Calculated properties

* BiSbTe3 in P2/m, cobalt at the antimony position (Co_{Sb}), alloy with ordered site occupancies: r2SCAN+rVV10 Q_Bader(Co), q = -2 0.42 e